DFT results

## Cu₂CdSiSe₃Te (Cm)
PET-OMat-S (machine-learned potential) results
shear modulus (VRH average): 22.43 GPa
Young's modulus (Voigt–Reuss–Hill average): 59.32 GPa
isotropic Poisson ratio (VRH): 0.323
v_L (polycrystal): 3.989 km/s
transverse wave speed c_T in a polycrystalline solid: 2.042 km/s
θ_D from the mean sound velocity: 234.8 K

## Zr₇As₄ (P1̄)
r2SCAN meta-GGA results
a-axis length: 3.704 Å
b: 8.340 Å
length of lattice vector c: 15.11 Å